DFT results

formula & symmetry & case & functional & result \\
\hline
intermetallic MnFe$_{8}$ & I4/mmm & (110) surface plane, film 5.9 angstroms in thickness & DFT-PBEsol & nearest-neighbor distance averaged over all atoms 2.393 Å; vertical distance between the film's topmost and bottommost nuclei 3.937 Å; minimum nearest-neighbour distance 2.362 Å \\
niobium vanadium sulfide (NbVS$_{5}$) & P2$_{1}$/m & sheet, 2 layers thick & r2SCAN+D3(BJ) & nearest-neighbor distance averaged over all atoms 2.294 Å; thickness t measured between outermost atomic centres 15.27 Å; mean layer spacing 8.000 Å \\